Simulation summary

Formula  System  Method  Remark  Result
wurtzite Al0.75Sc0.25N doped with 4.17% In on the cation sites  0 GPa, Al34Sc12In2N48 quasirandom supercell, single configuration, one polar domain  r2SCAN+rVV10  not checked against measurements  stiffness coefficient C11 323 GPa; stiffness coefficient C12 146 GPa; stiffness coefficient C13 127 GPa; stiffness coefficient C33 254 GPa; stiffness coefficient C44 101 GPa
wurtzite AlN doped with 8.33% In on the cation sites  film orientation (0001), +2% biaxial strain, single quasi-random Al44In4N48 supercell, mono-domain  r2SCAN+rVV10  not checked against measurements  stiffness coefficient C11 351 GPa; stiffness coefficient C12 110 GPa; stiffness coefficient C13 104 GPa; stiffness coefficient C33 317 GPa; stiffness coefficient C44 119 GPa
wurtzite GaN with In on 16.7% of the cation sites  (0001) film at +3% biaxial strain, one quasi-random Ga40In8N48 cell, single domain  r2SCAN+rVV10  not checked against measurements  stiffness coefficient C11 284 GPa; stiffness coefficient C12 91 GPa; stiffness coefficient C13 88 GPa; stiffness coefficient C33 304 GPa; stiffness coefficient C44 90 GPa
Si-doped wurtzite Al0.75Sc0.25N with Si on 18.8% of cation sites and charge-compensating vacancies on 6.25% of cation sites  0 GPa, Al24Sc12Si9N48 quasirandom supercell, single configuration, one polar domain  r2SCAN+rVV10  not checked against measurements  stiffness coefficient C11 311 GPa; stiffness coefficient C12 146 GPa; stiffness coefficient C13 113 GPa; stiffness coefficient C33 209 GPa; stiffness coefficient C44 105 GPa
La-doped polar orthorhombic ZrO2 (Pca2₁) with La on 6.25% of cation sites and charge-compensating vacancies on 1.56% of O sites  (111)-oriented film, ε = -3% (biaxial), one Zr30La2O63 special quasirandom structure, monodomain, x1 along the long cell axis, x3 along P referenced to fluorite  r2SCAN+rVV10  not checked against measurements  stiffness coefficient C11 385 GPa; stiffness coefficient C22 366 GPa; stiffness coefficient C33 373 GPa; stiffness coefficient C23 128 GPa; stiffness coefficient C13 142 GPa; stiffness coefficient C12 167 GPa
Si-doped wurtzite AlN with Si on 6.25% of cation sites and charge-compensating vacancies on 2.08% of cation sites  film orientation (0001), -2% biaxial strain, single quasi-random Al44Si3N48 supercell, mono-domain  DFT-LDA  not checked against measurements  stiffness coefficient C11 421 GPa; stiffness coefficient C12 168 GPa; stiffness coefficient C13 112 GPa; stiffness coefficient C33 417 GPa; stiffness coefficient C44 103 GPa
wurtzite Al0.67Sc0.33N doped with 8.33% Ga on the cation sites  film orientation (0001), +2% biaxial strain, single quasi-random Al28Sc16Ga4N48 supercell, mono-domain  r2SCAN+rVV10  not checked against measurements  stiffness coefficient C11 293 GPa; stiffness coefficient C12 139 GPa; stiffness coefficient C13 129 GPa; stiffness coefficient C33 166 GPa; stiffness coefficient C44 114 GPa
B-Lu co-doped wurtzite AlN with 16.7% B and 16.7% Lu on the cation sites  0 GPa, Al32B8Lu8N48 quasirandom supercell, single configuration, one polar domain  HSE06 hybrid DFT  not checked against measurements  stiffness coefficient C11 303 GPa; stiffness coefficient C12 133 GPa; stiffness coefficient C13 116 GPa; stiffness coefficient C33 272 GPa; stiffness coefficient C44 103 GPa
In-doped polar orthorhombic ZrO2 (Pca2₁) with In on 6.25% of cation sites and charge-compensating vacancies on 1.56% of O sites  (111)-oriented film, ε = +2% (biaxial), one Zr30In2O63 special quasirandom structure, monodomain, x1 along the long cell axis, x3 along P referenced to fluorite  DFT (PBEsol)  not checked against measurements  stiffness coefficient C11 279 GPa; stiffness coefficient C22 345 GPa; stiffness coefficient C33 350 GPa; stiffness coefficient C23 113 GPa; stiffness coefficient C13 83 GPa; stiffness coefficient C12 104 GPa
polar orthorhombic (Pca21) HfO2 with Pb on 9.38% of the cation sites and compensating vacancies on 4.69% of the O sites  stress-free, one quasi-random Hf29Pb3O61 cell, single domain, axis 1 the long one and 3 along the polarization as counted from fluorite  HSE06 hybrid DFT  not checked against measurements  stiffness coefficient C11 268 GPa; stiffness coefficient C22 312 GPa; stiffness coefficient C33 324 GPa; stiffness coefficient C23 94 GPa; stiffness coefficient C13 67 GPa; stiffness coefficient C12 92 GPa
wurtzite GaN doped with 25% Nd on the cation sites  0 GPa, Ga36Nd12N48 quasirandom supercell, single configuration, one polar domain  HSE06 hybrid DFT  not checked against measurements  stiffness coefficient C11 241 GPa; stiffness coefficient C12 116 GPa; stiffness coefficient C13 106 GPa; stiffness coefficient C33 256 GPa; stiffness coefficient C44 63 GPa
orthorhombic Pca2_1 ZrO2:La (6.25% of cation sites) with compensating vacancies on 1.56% and additional uncompensated vacancies on 3.12% of the O sites  at zero stress, single quasirandom Zr30La2O61 supercell without domain walls, tensor axes: 1 long axis, 3 along P (P = 0 in fluorite)  r2SCAN+rVV10  not checked against measurements; the gap is narrow, which makes responses unsure  stiffness coefficient C11 338 GPa; stiffness coefficient C22 347 GPa; stiffness coefficient C33 332 GPa; stiffness coefficient C23 117 GPa; stiffness coefficient C13 107 GPa; stiffness coefficient C12 137 GPa
wurtzite Al0.75Sc0.25N doped with 12.5% Gd on the cation sites  0 GPa, Al30Sc12Gd6N48 quasirandom supercell, single configuration, one polar domain  DFT-LDA  not checked against measurements  stiffness coefficient C11 269 GPa; stiffness coefficient C12 150 GPa; stiffness coefficient C13 131 GPa; stiffness coefficient C33 196 GPa; stiffness coefficient C44 90 GPa
In-doped polar orthorhombic Hf0.5Zr0.5O2 (Pca2₁) with In on 18.8% of cation sites and charge-compensating vacancies on 4.69% of O sites  at zero stress, single quasirandom Hf13Zr13In6O61 supercell without domain walls, tensor axes: 1 long axis, 3 along P (P = 0 in fluorite)  r2SCAN+rVV10  not checked against measurements; the polar phase is strongly distorted; a more distorted form of the stress-free polar phase is lower  stiffness coefficient C11 351 GPa; stiffness coefficient C22 391 GPa; stiffness coefficient C33 370 GPa; stiffness coefficient C23 133 GPa; stiffness coefficient C13 107 GPa; stiffness coefficient C12 140 GPa
wurtzite GaN with Sc on 25% of the cation sites  (0001) film at +1% biaxial strain, one quasi-random Ga36Sc12N48 cell, single domain  DFT (PBEsol)  not checked against measurements  stiffness coefficient C11 276 GPa; stiffness coefficient C12 126 GPa; stiffness coefficient C13 111 GPa; stiffness coefficient C33 234 GPa; stiffness coefficient C44 80 GPa
Nb- and N-doped o-HfO2 (Pca2₁), Nb on 12.5% of cation sites and N on 6.25% of anion sites  at zero stress, single quasirandom Hf28Nb4O60N4 supercell without domain walls, tensor axes: 1 long axis, 3 along P (P = 0 in fluorite)  r2SCAN+rVV10  not checked against measurements  stiffness coefficient C11 406 GPa; stiffness coefficient C22 422 GPa; stiffness coefficient C33 418 GPa; stiffness coefficient C23 139 GPa; stiffness coefficient C13 118 GPa; stiffness coefficient C12 152 GPa
polar orthorhombic (Pca21) HfO2 with Sc on 6.25% of the cation sites and Nb on 6.25% of the cation sites  stress-free, one quasi-random Hf28Sc2Nb2O64 cell, single domain, axis 1 the long one and 3 along the polarization as counted from fluorite  DFT-LDA  not checked against measurements  stiffness coefficient C11 421 GPa; stiffness coefficient C22 412 GPa; stiffness coefficient C33 397 GPa; stiffness coefficient C23 138 GPa; stiffness coefficient C13 131 GPa; stiffness coefficient C12 168 GPa
polar orthorhombic (Pca21) HfO2 with Nb on 6.25% of the cation sites and N on 3.12% of the anion sites  stress-free, one quasi-random Hf30Nb2O62N2 cell, single domain, axis 1 the long one and 3 along the polarization as counted from fluorite  DFT (PBEsol)  not checked against measurements  stiffness coefficient C11 383 GPa; stiffness coefficient C22 397 GPa; stiffness coefficient C33 394 GPa; stiffness coefficient C23 132 GPa; stiffness coefficient C13 116 GPa; stiffness coefficient C12 146 GPa
Mg-Mo co-doped wurtzite AlN with 12.5% Mg and 4.17% Mo on the cation sites  0 GPa, Al40Mg6Mo2N48 quasirandom supercell, single configuration, one polar domain  r2SCAN meta-GGA  not checked against measurements  stiffness coefficient C11 354 GPa; stiffness coefficient C12 132 GPa; stiffness coefficient C13 107 GPa; stiffness coefficient C33 294 GPa; stiffness coefficient C44 108 GPa
Dy-doped polar orthorhombic Hf0.5Zr0.5O2 (Pca2₁) with Dy on 18.8% of cation sites and charge-compensating vacancies on 4.69% of O sites  at zero stress, single quasirandom Hf13Zr13Dy6O61 supercell without domain walls, tensor axes: 1 long axis, 3 along P (P = 0 in fluorite)  HSE06 hybrid DFT  not checked against measurements; the polar phase is strongly distorted; a more distorted form of the stress-free polar phase is lower  stiffness coefficient C11 314 GPa; stiffness coefficient C22 378 GPa; stiffness coefficient C33 372 GPa; stiffness coefficient C23 129 GPa; stiffness coefficient C13 97 GPa; stiffness coefficient C12 126 GPa
lanthanum- and silicon-doped Pca2_1 Hf0.5Zr0.5O2 with the two dopants on 12.5% and 6.25% of the cation sites respectively and 3.12% of the O sites vacant for charge compensation  at zero stress, single quasirandom Hf13Zr13La4Si2O62 supercell without domain walls, tensor axes: 1 long axis, 3 along P (P = 0 in fluorite)  DFT (PBEsol)  not checked against measurements  stiffness coefficient C11 279 GPa; stiffness coefficient C22 287 GPa; stiffness coefficient C33 302 GPa; stiffness coefficient C23 102 GPa; stiffness coefficient C13 105 GPa; stiffness coefficient C12 113 GPa
wurtzite AlN doped with 33.3% Y on the cation sites  film orientation (0001), 0% biaxial strain, single quasi-random Al32Y16N48 supercell, mono-domain  r2SCAN+rVV10  not checked against measurements  stiffness coefficient C11 256 GPa; stiffness coefficient C12 134 GPa; stiffness coefficient C13 122 GPa; stiffness coefficient C33 227 GPa; stiffness coefficient C44 76 GPa
wurtzite GaN doped with 33.3% La on the cation sites  film orientation (0001), +3% biaxial strain, single quasi-random Ga32La16N48 supercell, mono-domain  DFT-LDA  not checked against measurements  stiffness coefficient C11 157 GPa; stiffness coefficient C12 88 GPa; stiffness coefficient C13 97 GPa; stiffness coefficient C33 205 GPa; stiffness coefficient C44 46 GPa
Mg-Hf co-doped wurtzite AlN with 16.7% Mg and 16.7% Hf on the cation sites  film orientation (0001), 0% biaxial strain, single quasi-random Al32Mg8Hf8N48 supercell, mono-domain  DFT (PBEsol)  not checked against measurements  stiffness coefficient C11 292 GPa; stiffness coefficient C12 136 GPa; stiffness coefficient C13 120 GPa; stiffness coefficient C33 209 GPa; stiffness coefficient C44 92 GPa
Hf0.5Zr0.5O2 in space group Pca2₁ (No. 29)  (101)-oriented film, ε = +2% (biaxial), one Hf16Zr16O64 special quasirandom structure, monodomain, x1 along the long cell axis, x3 along P referenced to fluorite  r2SCAN meta-GGA  not checked against measurements  stiffness coefficient C11 291 GPa; stiffness coefficient C22 392 GPa; stiffness coefficient C33 382 GPa; stiffness coefficient C23 115 GPa; stiffness coefficient C13 76 GPa; stiffness coefficient C12 93 GPa
Eu-doped polar orthorhombic Hf0.5Zr0.5O2 (Pca2₁) with Eu on 6.25% of cation sites and charge-compensating vacancies on 1.56% of O sites  at zero stress, single quasirandom Hf15Zr15Eu2O63 supercell without domain walls, tensor axes: 1 long axis, 3 along P (P = 0 in fluorite)  DFT-LDA  not checked against measurements  stiffness coefficient C11 391 GPa; stiffness coefficient C22 383 GPa; stiffness coefficient C33 370 GPa; stiffness coefficient C23 131 GPa; stiffness coefficient C13 131 GPa; stiffness coefficient C12 163 GPa
wurtzite-type ZnO containing 4.17 at.% substitutional sulfur on an anion basis  Zn48O46S2 supercell, zero stress, monodomain  DFT (PBEsol)  not checked against measurements  stiffness coefficient C11 197 GPa; stiffness coefficient C12 119 GPa; stiffness coefficient C13 106 GPa; stiffness coefficient C33 213 GPa; stiffness coefficient C44 36 GPa
wurtzite AlN doped with 8.33% Gd on the cation sites  film orientation (0001), +3% biaxial strain, single quasi-random Al44Gd4N48 supercell, mono-domain  r2SCAN meta-GGA  not checked against measurements  stiffness coefficient C11 308 GPa; stiffness coefficient C12 100 GPa; stiffness coefficient C13 105 GPa; stiffness coefficient C33 266 GPa; stiffness coefficient C44 119 GPa
Gd-doped polar orthorhombic Hf0.25Zr0.75O2 (Pca2₁) with Gd on 12.5% of cation sites and charge-compensating vacancies on 3.12% of O sites  at zero stress, single quasirandom Zr21Hf7Gd4O62 supercell without domain walls, tensor axes: 1 long axis, 3 along P (P = 0 in fluorite)  r2SCAN meta-GGA  not checked against measurements; the polar phase is strongly distorted; a more distorted form of the stress-free polar phase is lower; linear only in small strains  stiffness coefficient C11 290 GPa; stiffness coefficient C22 378 GPa; stiffness coefficient C33 373 GPa; stiffness coefficient C23 124 GPa; stiffness coefficient C13 84 GPa; stiffness coefficient C12 101 GPa
wurtzite-type Al0.67Sc0.33N containing 2.08 at.% substitutional phosphorus on an anion basis  0 GPa, Al32Sc16PN47 quasirandom supercell, single configuration, one polar domain  DFT (PBEsol)  not checked against measurements  stiffness coefficient C11 290 GPa; stiffness coefficient C12 148 GPa; stiffness coefficient C13 127 GPa; stiffness coefficient C33 191 GPa; stiffness coefficient C44 94 GPa
Be-doped polar orthorhombic Hf0.5Zr0.5O2 (Pca2₁) with Be on 3.12% of cation sites and charge-compensating vacancies on 1.56% of O sites  (001)-oriented film, ε = -2% (biaxial), one Zr16Hf15BeO63 special quasirandom structure, monodomain, x1 along the long cell axis, x3 along P referenced to fluorite  r2SCAN meta-GGA  not checked against measurements  stiffness coefficient C11 415 GPa; stiffness coefficient C22 390 GPa; stiffness coefficient C33 403 GPa; stiffness coefficient C23 140 GPa; stiffness coefficient C13 123 GPa; stiffness coefficient C12 179 GPa
wurtzite ZnO doped with 33.3% Mg on the cation sites  film orientation (0001), -1% biaxial strain, single quasi-random Zn32Mg16O48 supercell, mono-domain  r2SCAN+rVV10  not checked against measurements  stiffness coefficient C11 211 GPa; stiffness coefficient C12 128 GPa; stiffness coefficient C13 113 GPa; stiffness coefficient C33 220 GPa; stiffness coefficient C44 39 GPa